* a-InGaZnO4 at a low density of 5.24 g/cm³, H atom (of a hydroxyl; nearest O at 0.969 and 2.64 Å; its O has Zn at 1.95 Å (which has 4 O), Zn at 2.07 Å (4 O), In at 2.35 Å (6 O)) at interstitial H (charge +1; as a hydroxyl; nearest metals Zn at 2.4 Å, Zn at 2.5 Å, In at 2.7 Å, Ga at 3.5 Å and In at 3.6 Å): DFT (r2SCAN) (remark: such values missed their lab check, which had only other elements; a learned potential made the glass) quadrupole coupling C_Q of ²H 0.295 MHz, field-gradient asymmetry η 0.02